4H-silicon carbide, Cl–H defect pair (Cl_{C}–H_{i}), 4H polytype, charge +1, spin 1/2, on the quasi-cubic site of C, about C1 symmetry, nucleus: Cl with 4 Si at 2.21 to 2.51 Å, part of the defect, 2.51 Å from the atom with the most spin by r²SCAN on HSE06 geometries (remark: the isotropic part lacks core polarization; in a test radical the isotropic part was over 25% off the all-electron value) => isotropic ³⁵Cl hyperfine coupling a 72.7 MHz, axial ³⁵Cl hyperfine coupling b (A∥ = a + 2b) 1.92 MHz